DFT results

Calculations on the solute Ag on the (100) surface of Cu (Fm-3m) (unreconstructed, with the step along [011], on the vicinal (9 -1 1) surface with terraces 11.4 Å wide, one Ag per 7.6 Å of step, with Ag as an adatom on the terrace) with GGA-PBEsol yield a height relative to the unrelaxed terrace of 1.80 Å and a shortest Ag-Cu interatomic distance of 2.56 Å.